Computed values

* LaY3PSbBi2 (Pm, #6): optB88-vdW (remark: doubtful: it includes the strain energy of another functional's geometry) energy relative to the composition-weighted average of La4PSbBi2 and Y4PSbBi2 in their P2/m forms 4.441 meV per atom